Computed values

* ZrTiSn2Se8 (P2/m): PBE+D3(BJ) enthalpy of formation -0.73 eV atom⁻¹
* InAl₂P₂As (112̄0) surface (P3m1), 8.0 Å film: r2SCAN valence band maximum below the vacuum level 5.75 eV
* zinc-blende SiGe (F-43m), (110) surface, 9.9 Å film, hydrogen-capped: BLYP valence band maximum below the vacuum level 4.42 eV
* L10 AuCu (1 1 0) surface, 4.0 Å film: PBEsol density of states N(E) averaged over approximately EF ± 0.2 eV 0.340 states/eV per atom
* TiVO4 (Cmcm): PBE enthalpy of formation -2.62 eV atom⁻¹
* MoSeTe (P6̄m2), chromium substituting for molybdenum (next to 6 Se), 1 in 8: LDA (remark: doubtful) theoretical largest eigenvalue gap in the neighborhood of the Fermi level 0.329 eV, theoretical occupied-unoccupied gap 0.329 eV
* MgSnP2 (I-42d), (110) surface, 4.2 Å film: revTPSS E_vac − E_CBM 4.09 eV
* In₂GaP₂Bi (P3m1), silicon substituting for bismuth, 1 in 4: r2SCAN a-axis length 4.211 angstrom, c lattice constant 10.47 angstrom, mean dopant-site bond length (CN = 4) 2.459 angstrom, change in average atomic volume -2.836 %
* Sn₂STe (0 1 0) surface (Cm), 8.5 Å film: PBEsol E_vac − E_CBM 3.89 eV
* scheelite-type hafnium germanate, neutral oxygen vacancy defect, 24-atom cell, from the pure elements: RPBE (remark: doubtful: it includes the strain energy of another functional's geometry) ΔEf 3.24 eV
* Ba₂BiTaO₆ (R3̄), hafnium substituting for bismuth, 1 in 4: PBE a-axis length 6.088 angstrom, c lattice constant 14.76 angstrom, mean dopant-site bond length (CN = 6) 2.164 angstrom, change in average atomic volume -2.851 %
* ε-TiH2 (I4/mmm), (101) surface, 10.1 Å film: PBE (remark: doubtful: it includes the strain energy of another functional's geometry) surface energy 1.23 J m⁻²
* Hf₇TiC₄N₄ (Pmm2), molybdenum substituting for hafnium (site 5 of 5), 1 in 14: PBEsol density of states N(E) averaged over approximately EF ± 0.4 eV 0.257 states/eV per atom
* ZnCd₅S₆ (P31m): PET-OMat-S+D3(BJ) (machine-learned potential) mixing enthalpy with respect to P63mc ZnS and P63mc CdS 4.714 meV per atom
* In₃AlGa₂P₃As₃ (P31m), neutral phosphorus-on-arsenic antisite defect (next to 1 Al and 3 In), 36-atom cell, from the pure elements: PBE ΔEf -0.22 eV
* LiAg₂Cd (1 1 0) surface (Fm3̄m), 9.4 Å film: PBE+D3 (remark: doubtful: it includes the strain energy of another functional's geometry) surface energy 1.18 J m⁻²